Simulation summary

nickel at the Σ19 (116)[1-10] symmetric tilt boundary of body-centered cubic Mo, one solute atom per 0.61 nm² | r2SCAN meta-GGA (remark: this method missed its lab check) | segregation energy from a substitutional site in bulk Mo (negative if bound) (most stable site) -1.76 eV